Crystal; Space group; System; Functional; Remark; Result
Pb2Au3(010) surface; #43; -; r²SCAN+rVV10; perhaps lowered by a distortion; surface energy γ 0.8 J m⁻²
NdGaSi2O7; P21/c; -; r²SCAN+rVV10; -; volume per atom 11 Å³ per atom
Sc4BSe3; R-3m; -; r²SCAN+rVV10; -; "theoretical density 4.67 g/cm3; signed distance to the hull of all other phases (positive above) 140 meV per atom; atomisation energy per atom 5.39 eV atom⁻¹; Fermi-level density of states 0.58 per eV per atom"
Co3O2F4; #14; start: HSE06; spin-polarised G0W0 from HSE06 (with PBEsol+U's spin-orbit coupling added); -; "G0W0(HSE06) quasiparticle gap including SOC 2.63 eV; conduction band edge spin splitting (HSE06+G0W0 with SOC) 0.00 eV; energy of the lowest unoccupied d state above the CBM (G0W0 on HSE06, with SOC) 0.00 eV"
Bi3Pd2Te(0001) surface; #164; -; r²SCAN; -; "H adsorption energy (r2SCAN) 0.51 eV; O adsorption energy (r2SCAN) 1.49 eV; r2SCAN-calculated ΔΔE_ads(H − O) -0.98 eV"
Mg3SbN(210) surface; #221; -; r²SCAN; -; surface energy γ 1.1 J m⁻²
Zr7O8N4; #1; Se interstitial defect; r²SCAN; -; "volume change on inserting one Se atom 19.4 Å³; change in total magnetic moment of the cell on adding one Se atom 0.00 μB"
sulvanite-type TaCu3S4; #215; -; r²SCAN+rVV10; -; E_form -0.7 eV atom⁻¹